Calculated properties

hydroxylated monoclinic ZrO2(-111) with a bridging OH coverage of 4.5 per nm², in which 3.0 OH per nm² have been replaced by F, A = 1.33 nm² per surface cell by r2SCAN+rVV10 (remark: from a provisional projection) => mean F-Zr ICOHP for added fluorine bonded to 1 Zr -4.48 eV, ⟨ICOBI⟩(F–Zr), added F, CN_Zr = 1 0.52